Computed values

formula, symmetry, case, functional, remark, result
SiC, "F4̄3m, No. 216", "carbon recoil atom, [1 0.08 0.09] knock-on in a 184-atom cell at 0 K, 4-fold coordinated by Si, launched 55° from the vector to a bonded neighbour, initial line of flight passing 0.5 Å from the C atom 4.3 Å ahead", r²SCAN molecular dynamics, not checked against measurements, energy stored in the relaxed damage (after a recoil of 22.6 eV) 11.70 eV; energy stored in the relaxed damage (after a recoil of 24.8 eV) 11.54 eV
H-covered Si(001)-2×1, -, "reaction Si3H8(g) + H* → SiH3* + Si2H6(g) (exchange with a surface group; the molecule's Si atom gives one of its own H atoms to the leaving group, and takes the surface's) at a surface Si atom, 2.36 nm² simulation cell", RPBE//r²SCAN+rVV10, not checked against measurements, "adsorption energy before reaction (negative if bound) 0.44 eV; reaction energy (from the separated reactants to the separated products) -0.07 eV; reaction energy (from the separated reactants to the adsorbed products, before desorption) 0.19 eV; desorption energy of the gaseous product -0.25 eV"
a Si vacancy near the interface of pseudomorphic Si0.5Ge0.5 on Si(001), -, "3.4 Å into the Si from interface 1, at a site bonded to 4 Si", HSE06, one site in one model, "net spin moment (charge state -2) 0.00 μB; shortest distance across the vacancy, Si-Si (charge state -2) 2.62 Å"
H₃PO₄ attack on SiH(OH)₂–OSiH₃ (molecular model of hydridosilsesquioxane) in water with cleavage of the Si–O bond, -, "3 extra explicit H2O, [etchant] = 1 M, associative pathway", ωB97M-V/SMD//B3LYP-D4, this method missed its lab check, Gibbs energy of the product complex relative to the separated reactants (25 °C) 29.9 kJ/mol
isolated neutral K–In atom pair, -, "collision: head-on, energy: CM frame, electronic state: lowest found", scalar-relativistic PBE0, not checked against measurements, distance of closest approach (at 1000 eV) 0.595 Å; distance of closest approach (at 3000 eV) 0.4028 Å
gaseous Cr(thd)3, -, "thd: 2,2,6,6-tetramethyl-3,5-heptanedionato", PBE0-D3(BJ), -, Cr-O distance (centre to ligand) 1.962 Å; intrinsic atomic orbital charge on the central Cr 1.51 e; Bader charge on the central Cr 1.96 e
gas-phase ion-pair formation e⁻ + WMe → W⁺ + CH3⁻ + e⁻, -, -, ωB97M-V//ωB97X-D3(BJ), not checked against measurements, thermochemical threshold energy at 0 K 10.23 eV
the reaction HCOO* → HCO* + O* on Mo(321), -, -, r²SCAN+rVV10//rev-vdW-DF2, not checked against measurements, reaction energy (each species adsorbed separately) -1.34 eV
the aqueous cleavage of the Si-O bond of SiH2(SiH3)-OH (a cluster model of silicon) by HF2⁻, -, "3 further explicit waters, etchant at 1 mol/L, associative path", LC-ωPBE-D3(BJ)/SMD//B3LYP-D4, this method missed its lab check; the change with temperature is unreliable, "log10 of the Eyring rate per bond in s⁻¹ (80 °C, 1 mol/L of etchant) 2.3"
amorphous InGaZnO4 with 6.9 OH per nm², -, "reaction O-BCl2* + H2O → O-BCl(OH)* + HCl (co-reactant's ligand exchange; following O-H* + BCl3 → O-BCl2* + HCl; the grafted B is bonded to one O and one OH of the surface), 1.16 nm² cell", rev-vdW-DF2//r²SCAN+rVV10, r2SCAN+rVV10 missed its lab check on barriers; one patch of a glass that a learned potential made; the barrier may be largely the molecule's release from another site; the saddle covers only part of the step; the saddle may be that of another motion, "activation barrier (from the adsorbed state) 0.54 eV; transition-state energy (relative to the separated reactants) -0.38 eV; overall barrier (largest rise from any state to a later one, desorption included) 0.90 eV"
the third transition state in the aqueous cleavage of the Si-N bond of Si(NHSiH3)2(OH)-NHSiH3 (a cluster model of silicon nitride) by H3PO4 with H3O⁺, -, "3 further explicit waters, etchant at 1 mol/L, its parts already together, associative path; at this point: Si-N breaks", ωB97M-V/SMD//B3LYP-D4, -, Si-N Wiberg bond order (bond to the leaving group) 0.13; intrinsic atomic orbital charge on the central Si 1.84 e; intrinsic atomic orbital charge on the leaving N -1.00 e
the gas-phase reaction HfI4 + Si(CH3)(OSiH3)3 → Hf(CH3)I3 + SiI(OSiH3)3, -, second reactant: a molecular model of a methyl; surface modeled: a low-k organosilicate, transition-state theory with Eckart tunneling on r²SCAN-D4//ωB97X-D3(BJ), "not checked against measurements; another of the model's groups binds in the highest saddle, which may lie too low", "log10 of the rate constant in cm³ molecule⁻¹ s⁻¹ (100 °C, high-pressure limit) -38.9; log10 of the rate constant in cm³ molecule⁻¹ s⁻¹ (200 °C, high-pressure limit) -34.2; log10 of the rate constant in cm³ molecule⁻¹ s⁻¹ (300 °C, high-pressure limit) -31.0; log10 of the rate constant in cm³ molecule⁻¹ s⁻¹ (400 °C, high-pressure limit) -28.8"